Computed values

## C13H14CdCl2N2 (space group P2/c, No. 13)
r2SCAN+rVV10 results
minimum N–H interatomic distance: 1.02 Å
minimum H–C interatomic distance: 1.08 Å
C–C nearest-neighbor distance: 1.39 Å
minimum N–Cd interatomic distance: 2.32 Å
minimum H–Cl interatomic distance: 2.51 Å

## Cs3TlF6 (space group I4/mmm, No. 139)
r2SCAN results
hydrostatic pressure coefficient of the energy gap: -80.6 meV/GPa
theoretical slope of Eg versus the natural logarithm of volume: 1.72 eV
theoretical slope of the minimum direct gap vs. ln(V/V0): -2.03 eV
bulk modulus B: 21.3 GPa

## Tl2SnAs2Se6 (space group P-3, No. 147)
r2SCAN+rVV10 results
in-plane (ab) electron effective mass: 0.41 m0
electron effective mass along [001]: 0.38 m0

## C4H2N3O4Rb (space group P21/c, No. 14)
r2SCAN + spin-orbit coupling results
spin-orbit-induced spin splitting in the valence band: 0.00 meV
coefficient α of the SOC-induced valence-band spin splitting: 0.00 eV Å
conduction-band spin splitting: 0.00 meV
linear spin-splitting coefficient of the conduction band: 0.00 eV Å

## La2Ir4InSn3 (space group P-4m2, No. 115)
r2SCAN results
imaginary dielectric function ε2 (interband only) at 3 eV: 12
imaginary dielectric function ε2 (interband only) at 5 eV: 8.4

## C5H7N5O6 (space group P-1)
r2SCAN+rVV10 results
C11: 40.3 GPa
C12: 19.9 GPa
C13: 30.7 GPa
C22: 38.4 GPa
C23: 28.5 GPa
C33: 58.7 GPa

## Ba2In2Se5 (space group Pbca, No. 61)
r2SCAN+rVV10 results
E_form: -1.52 eV atom⁻¹

## CuMnIO6 (space group P42nm, No. 102)
HSE06 results
theoretical smallest direct band-gap energy Eg,dir: 2.00 eV
theoretical band-gap energy (incl. SOC): 1.74 eV